{"formula": "hexagonal H1 Te1 Y1", "sg": "P-6m2", "case": "(20-21) slab", "xc": "r²SCAN+rVV10", "remark": "may be polar", "surface energy σ [J/m^2]": 1.0}
{"formula": "MgAu8", "sg": "P-62m", "case": "(11-21) surface", "xc": "r²SCAN", "surface energy σ [J/m^2]": 0.9}